Calculated properties

GaAl3P2As2 (R3m), neutral F interstitial, 32-atom cell, from the pure elements / SOGGA / defect formation energy -2.10 eV
Ta4Cr3 (P6/mmm), neutral Cr vacancy, 28-atom cell, Cr-rich / SevenNet-l3i5 (machine-learned potential) / defect formation energy 2.53 eV
CuKH$_2$ (No. 12), neutral H vacancy (site 1 of 2), pure-element reservoirs, 32-atom supercell / PET-OMat-S+D3(BJ) (machine-learned potential) / defect formation energy 1.16 eV
AuSc$_5$Mg$_4$ (No. 123), neutral Au vacancy, pure-element reservoirs, 40-atom supercell / BLYP (remark: doubtful: it includes the strain energy of another functional's geometry) / defect formation energy 2.42 eV
NbTa$_4$ (No. 87), neutral Ta vacancy, Nb-rich environment, 25 atoms per supercell / r2SCAN+SOC (remark: doubtful: it includes the strain energy of another functional's geometry) / defect formation energy 3.22 eV
Al$_4$CoRh$_2$ (No. 123), neutral Ar interstitial defect, pure-element reservoirs, 28-atom supercell / hybrid DFT (HSE06) (remark: doubtful: it includes the strain energy of another functional's geometry) / defect formation energy 5.33 eV
GdSiO (No. 12), neutral Si vacancy, pure-element reservoirs, 24-atom supercell / DFT (r2SCAN) / defect formation energy 2.41 eV
TaHf$_2$Se$_6$, neutral Hf vacancy in a sheet, pure-element reservoirs, 27-atom supercell / DFT-PBEsol / defect formation energy 5.42 eV
InZn$_3$Ca$_4$ (No. 139), neutral Ca vacancy, pure-element reservoirs, 32-atom supercell / MACE-MPA-0 (machine-learned potential) / defect formation energy 1.57 eV
Zn$_2$Hg$_3$CdS$_6$ (No. 156), neutral S-on-Hg antisite defect (site 3 of 3), pure-element reservoirs, 36-atom supercell / DFT-PBEsol / defect formation energy 2.10 eV
WMoSe3Te (Pmm2), neutral Se interstitial, 24-atom cell, from the pure elements / r2SCAN+rVV10 (remark: doubtful: the cells may differ in a second way, such as a distortion that only some of them made, so their differences needn't come from the stated change) / defect formation energy 2.76 eV
TaTi2Si3 (P2/m), neutral Ta vacancy, 36-atom cell, from the pure elements / r2SCAN+SOC (remark: doubtful: it includes the strain energy of another functional's geometry) / defect formation energy 1.71 eV